Calculated properties

DFT-PBEsol gives AgZnVO4 in I-4 a ΔH_f of -1.63 eV per atom.